Simulation summary

When vacancy-mediated migration of Rh in ruthenium monosilicide (Pm-3m, No. 221) (on the Ru sublattice, in a pair with one Ru vacancy) is calculated with DFT-r2SCAN (remark: not checked against measurements), the solute–vacancy binding enthalpy at 0 K (positive when the pair is bound) is 0.22 eV.
When vacancy-mediated migration of Ge in columbium carbide (Fm-3m, No. 225) (on the Nb sublattice, in a pair with one Nb vacancy) is calculated with DFT-r2SCAN (remark: not checked against measurements), the solute–vacancy binding enthalpy at 0 K (positive when the pair is bound) is 0.01 eV.
When vacancy-mediated migration of Na in Sc-Al compound ScAl (Pm-3m, No. 221) (on the Al sublattice, in a pair with one Al vacancy) is calculated with DFT-r2SCAN (remark: not checked against measurements), the solute–vacancy binding enthalpy at 0 K (positive when the pair is bound) is -0.04 eV.
When Be migration by the vacancy mechanism in TaN (P-6m2) (on Ta's site, paired with a vacancy of Ta) is calculated with optB86b-vdW on r2SCAN geometries (remark: not checked against measurements; a structure wasn't relaxed in its final electronic state), the solute–vacancy binding enthalpy at 0 K (positive when the pair is bound) is 1.33 eV.
We ran PBEsol on r2SCAN geometries on vacancy-mediated migration of Mg in Ti2AlN (titanium aluminum nitride) (P6_3/mmc, No. 194) (on the Al sublattice, in a pair with one Al vacancy) (remark: not checked against measurements) and found that its solute–vacancy binding enthalpy at 0 K (positive when the pair is bound) is -0.04 eV.
When vacancy-mediated migration of Cr in Ir-Al compound IrAl (Pm-3m, No. 221) (on the Ir sublattice, in a pair with one Ir vacancy) is calculated with DFT-r2SCAN (remark: not checked against measurements; the ideal crystal is unstable in this method), the solute–vacancy binding enthalpy at 0 K (positive when the pair is bound) is 0.15 eV.
When vacancy-mediated migration of Re in ruthenium monoaluminide (Pm-3m, No. 221) (on the Al sublattice, in a pair with one Al vacancy) is calculated with DFT-r2SCAN (remark: not checked against measurements; the vacancy wasn't relaxed in its final electronic state; in the lowest pair an atom of Ru has filled the Al vacancy and left its own site empty), the solute–vacancy binding enthalpy at 0 K (positive when the pair is bound) is 0.08 eV.
We ran DFT-r2SCAN on vacancy-mediated migration of Fe in Os-Al compound OsAl (Pm-3m, No. 221) (on the Al sublattice, in a pair with one Al vacancy) (remark: not checked against measurements; in the lowest pair an atom of Os has filled the Al vacancy and left its own site empty) and found that its solute–vacancy binding enthalpy at 0 K (positive when the pair is bound) is 0.00 eV.
We ran RPBE on r2SCAN geometries on Mg migration by the vacancy mechanism in VN (P-6m2) (on V's site, paired with a vacancy of V) (remark: not checked against measurements; a structure wasn't relaxed in its final electronic state) and found that its solute–vacancy binding enthalpy at 0 K (positive when the pair is bound) is 0.60 eV.
When V migration by the vacancy mechanism in MoSi2 (I4/mmm) (on Mo's site, paired with a vacancy of Mo) is calculated with RPBE on r2SCAN geometries (remark: not checked against measurements; may not be converged with the cell's size), the solute–vacancy binding enthalpy at 0 K (positive when the pair is bound) is 0.01 eV.
When vacancy-mediated migration of Be in TiTaN2 (titanium tantalum nitride) (I4_1/amd, No. 141) (alloy with ordered site occupancy, diffusing atom at a N lattice site, forming a pair with a missing N atom) is calculated with RPBE on r2SCAN geometries (remark: not checked against measurements), the solute–vacancy binding enthalpy at 0 K (positive when the pair is bound) is 0.39 eV.
When vacancy-mediated migration of Bi in titanium(III) nitride (Fm-3m, No. 225) (on the N sublattice, in a pair with one N vacancy) is calculated with DFT-r2SCAN (remark: not checked against measurements), the solute–vacancy binding enthalpy at 0 K (positive when the pair is bound) is 0.32 eV.
When vacancy-mediated migration of Nb in pentatitanium trisilicide (P6_3/mcm, No. 193) (on the Ti sublattice, in a pair with one Ti vacancy) is calculated with DFT-r2SCAN (remark: not checked against measurements), the solute–vacancy binding enthalpy at 0 K (positive when the pair is bound) is 0.04 eV.
When vacancy-mediated migration of Be in Ta2AlC (tantalum aluminum carbide) (P6_3/mmc, No. 194) (on the Al sublattice, in a pair with one Al vacancy) is calculated with PBEsol on r2SCAN geometries (remark: not checked against measurements), the solute–vacancy binding enthalpy at 0 K (positive when the pair is bound) is -0.06 eV.
When vacancy-mediated migration of Na in Ni-Al compound Ni2Al3 (P-3m1, No. 164) (on the Ni sublattice, in a pair with one Ni vacancy) is calculated with PBEsol on r2SCAN geometries (remark: not checked against measurements; the host rearranges differently round the pair and the lone vacancy; in the lowest pair an atom of Al has filled the Ni vacancy and left its own site empty), the solute–vacancy binding enthalpy at 0 K (positive when the pair is bound) is 1.09 eV.
When vacancy-mediated migration of Pd in hafnium(IV) carbide (Fm-3m, No. 225) (on the C sublattice, in a pair with one C vacancy) is calculated with PBEsol on r2SCAN geometries (remark: not checked against measurements), the solute–vacancy binding enthalpy at 0 K (positive when the pair is bound) is 0.19 eV.
When K migration by the vacancy mechanism in NbN (P-6m2) (on Nb's site, paired with a vacancy of Nb) is calculated with DFT-r2SCAN (remark: not checked against measurements; a structure wasn't relaxed in its final electronic state), the solute–vacancy binding enthalpy at 0 K (positive when the pair is bound) is 0.82 eV.
We ran PBEsol on r2SCAN geometries on Au migration by the vacancy mechanism in Ti2CN (I41/amd) (an ordered alloy, on Ti's site, paired with a vacancy of Ti) (remark: not checked against measurements; the host rearranges differently round the pair and the lone vacancy) and found that its solute–vacancy binding enthalpy at 0 K (positive when the pair is bound) is 1.00 eV.
When vacancy-mediated migration of Pd in hafnium(III) nitride (Fm-3m, No. 225) (on the N sublattice, in a pair with one N vacancy) is calculated with optB86b-vdW on r2SCAN geometries (remark: not checked against measurements), the solute–vacancy binding enthalpy at 0 K (positive when the pair is bound) is 0.04 eV.
When V migration by the vacancy mechanism in Nb4N3 (I4/mmm) (on Nb's site, paired with a vacancy of Nb) is calculated with DFT-r2SCAN (remark: not checked against measurements), the solute–vacancy binding enthalpy at 0 K (positive when the pair is bound) is 0.05 eV.
We ran DFT-r2SCAN on vacancy-mediated migration of Ir in trimolybdenum silicide (Pm-3n, No. 223) (on the Mo sublattice, in a pair with one Mo vacancy) (remark: not checked against measurements) and found that its solute–vacancy binding enthalpy at 0 K (positive when the pair is bound) is 0.84 eV.
We ran PBEsol on r2SCAN geometries on vacancy-mediated migration of Ti in zirconium disilicide (Cmcm, No. 63) (on Zr's site, paired with a Zr vacancy, axes c < a < b) (remark: not checked against measurements) and found that its solute–vacancy binding enthalpy at 0 K (positive when the pair is bound) is 0.16 eV.
We ran RPBE on r2SCAN geometries on vacancy-mediated migration of Si in hafnium diboride (P6/mmm, No. 191) (on the Hf sublattice, in a pair with one Hf vacancy) (remark: not checked against measurements; may not be converged with the cell's size) and found that its solute–vacancy binding enthalpy at 0 K (positive when the pair is bound) is 0.90 eV.
We ran optB86b-vdW on r2SCAN geometries on vacancy-mediated migration of Mo in Ru-Al compound Ru2Al3 (I4/mmm, No. 139) (on the Al sublattice, in a pair with one Al vacancy) (remark: not checked against measurements) and found that its solute–vacancy binding enthalpy at 0 K (positive when the pair is bound) is 0.22 eV.